Calculated properties

## Ga vacancy with added 3 H near the interface of amorphous SiO2 on amorphous InGaZnO4 (model 2), 2.4 Å into the amorphous InGaZnO4 from interface 1
HSE06 hybrid DFT results
remark: one site in one model; includes a wider rearrangement of the stack; not checked against measurements
passivation reaction energy (negative if exothermic) exchanging atoms with H2 molecules (Fermi level at mid-gap of amorphous InGaZnO4): -5.65 eV